ordered AlP$_{0.625}$As$_{0.375}$ (space group Cm) by GFN1-xTB (tight binding) -> bulk modulus K 69 GPa
CsCl-type YbIn by GGA-PBEsol (remark: doubtful) -> average DOS within approximately ±0.4 eV of the Fermi level 5.122 states/eV per atom
Rh1 Ti2 (space group I4/mmm) by r2SCAN-L -> average DOS within approximately ±0.2 eV of the Fermi level 0.478 states/eV per atom, average v$_{F}$ 3.977 10⁵ m/s
Al1 Cu1 Ni2 (space group I$\bar{4}$m2) by r2SCAN meta-GGA -> average volume per atom 11.3 Å³/atom